a parallel bilayer of H-MoTe2 sliding from AbA BcB to AbA CaC stacking, under a vertical pressure of 4 GPa, sites lettered from the bottom, anions in capitals | rev-vdW-DF2 (remark: not checked against measurements; sensitive to the choice of valence shells) | formation energy of a shear domain wall within the FK model: 1.479 eV/nm | tensile DW energy (FK model): 2.371 eV/nm | tensile domain wall width (Frenkel-Kontorova model): 3.20 nm
parallel-oriented MoS$_2$ bilayer during a lateral shift of its top layer from AbA BcB to AbA CaC stacking, 8 GPa pressure applied perpendicular to the layers, first letter is the lowest site, anion sites in capitals | optB86b-vdW (remark: not checked against measurements; sensitive to the choice of valence shells) | formation energy of a shear domain wall within the FK model: 1.826 eV/nm | tensile DW energy (FK model): 2.951 eV/nm | tensile domain wall width (Frenkel-Kontorova model): 3.23 nm
antiparallel-stacked SnS$_2$ bilayer (interlayer sliding, AbC AcB → AbC BaC), site order: bottom to top, uppercase = anion | DFT (LDA) (remark: not checked against measurements) | formation energy of a shear domain wall within the FK model: 0.844 eV/nm | tensile DW energy (FK model): 1.369 eV/nm | tensile domain wall width (Frenkel-Kontorova model): 5.20 nm
bilayer GaSe (parallel, AbbA BccB → AbbA CaaC sliding), site order: bottom to top, uppercase = anion | DFT (LDA) (remark: not checked against measurements) | formation energy of a shear domain wall within the FK model: 0.703 eV/nm | tensile DW energy (FK model): 1.137 eV/nm | tensile domain wall width (Frenkel-Kontorova model): 6.85 nm
antiparallel-stacked PtS$_2$ bilayer (interlayer sliding, AbC AcB → AbC BaC), strain: -2% biaxial, stacking order: bottom → top, anions: uppercase | DFT (LDA) (remark: not checked against measurements) | formation energy of a shear domain wall within the FK model: 0.964 eV/nm | tensile DW energy (FK model): 1.660 eV/nm | tensile domain wall width (Frenkel-Kontorova model): 4.64 nm
R-type BN bilayer whose stacking order changes from Ab Bc to Ab Ca as one layer slides over the other, strain: -1% biaxial, stacking order: bottom → top, anions: uppercase | rev-vdW-DF2 (remark: not checked against measurements; sensitive to the choice of valence shells) | formation energy of a shear domain wall within the FK model: 0.697 eV/nm | tensile DW energy (FK model): 1.135 eV/nm | tensile domain wall width (Frenkel-Kontorova model): 11.52 nm
antiparallel-stacked PtSe$_2$ bilayer (interlayer sliding, AbC AcB → AbC BaC), 2 GPa pressure applied perpendicular to the layers, first letter is the lowest site, anion sites in capitals | r2SCAN+rVV10 (remark: not checked against measurements) | formation energy of a shear domain wall within the FK model: 1.179 eV/nm | tensile DW energy (FK model): 1.965 eV/nm | tensile domain wall width (Frenkel-Kontorova model): 3.92 nm
parallel-oriented WSe$_2$ bilayer during a lateral shift of its top layer from AbA BcB to AbA CaC stacking, strain: +2% biaxial, stacking order: bottom → top, anions: uppercase | DFT (LDA) (remark: not checked against measurements) | formation energy of a shear domain wall within the FK model: 1.026 eV/nm | tensile DW energy (FK model): 1.604 eV/nm | tensile domain wall width (Frenkel-Kontorova model): 5.52 nm
parallel-oriented MoSe$_2$ bilayer during a lateral shift of its top layer from AbA BcB to AbA CaC stacking, strain: +2% biaxial, stacking order: bottom → top, anions: uppercase | DFT (LDA) (remark: not checked against measurements) | formation energy of a shear domain wall within the FK model: 1.018 eV/nm | tensile DW energy (FK model): 1.630 eV/nm | tensile domain wall width (Frenkel-Kontorova model): 5.04 nm
an antiparallel bilayer of HfSe2 sliding from AbC AcB to AbC BaC stacking, under a vertical pressure of 1 GPa, sites lettered from the bottom, anions in capitals | r2SCAN+rVV10 (remark: not checked against measurements) | formation energy of a shear domain wall within the FK model: 0.809 eV/nm | tensile DW energy (FK model): 1.267 eV/nm | tensile domain wall width (Frenkel-Kontorova model): 6.04 nm
α-In$_2$Se$_3$ bilayer whose upper layer (4-fold side up) shifts laterally from BaCcB to CbAaC over an AbBcA lower layer (4-fold side down), 0.5 GPa pressure applied perpendicular to the layers, first letter is the lowest site, anion sites in capitals | DFT (LDA) (remark: not checked against measurements; a layer's own planes slip at some shifts, so it may keep its form only by symmetry) | formation energy of a shear domain wall within the FK model: 0.794 eV/nm | tensile DW energy (FK model): 1.478 eV/nm | tensile domain wall width (Frenkel-Kontorova model): 5.09 nm
a parallel bilayer of InSe sliding from AbbA BccB to AbbA CaaC stacking, at -2% biaxial strain, sites lettered from the bottom, anions in capitals | DFT (LDA) (remark: not checked against measurements) | formation energy of a shear domain wall within the FK model: 0.656 eV/nm | tensile DW energy (FK model): 1.125 eV/nm | tensile domain wall width (Frenkel-Kontorova model): 6.07 nm
antiparallel-stacked ZrSe$_2$ bilayer (interlayer sliding, AbC AcB → AbC BaC), strain: -4% biaxial, stacking order: bottom → top, anions: uppercase | r2SCAN+rVV10 (remark: not checked against measurements) | formation energy of a shear domain wall within the FK model: 0.663 eV/nm | tensile DW energy (FK model): 1.086 eV/nm | tensile domain wall width (Frenkel-Kontorova model): 7.73 nm
antiparallel-stacked SnSe$_2$ bilayer (interlayer sliding, AbC AcB → AbC BaC), strain: +2% biaxial, stacking order: bottom → top, anions: uppercase | optB86b-vdW (remark: not checked against measurements; sensitive to the choice of valence shells) | formation energy of a shear domain wall within the FK model: 0.822 eV/nm | tensile DW energy (FK model): 1.312 eV/nm | tensile domain wall width (Frenkel-Kontorova model): 4.27 nm
a parallel bilayer of WS2 sliding from AbA BcB to AbA CaC stacking, at -4% biaxial strain, sites lettered from the bottom, anions in capitals | rev-vdW-DF2 (remark: not checked against measurements; sensitive to the choice of valence shells) | formation energy of a shear domain wall within the FK model: 1.064 eV/nm | tensile DW energy (FK model): 1.681 eV/nm | tensile domain wall width (Frenkel-Kontorova model): 7.79 nm
an antiparallel bilayer of HfS2 sliding from AbC AcB to AbC BaC stacking, under a vertical pressure of 4 GPa, sites lettered from the bottom, anions in capitals | r2SCAN+rVV10 (remark: not checked against measurements) | formation energy of a shear domain wall within the FK model: 1.147 eV/nm | tensile DW energy (FK model): 1.788 eV/nm | tensile domain wall width (Frenkel-Kontorova model): 4.60 nm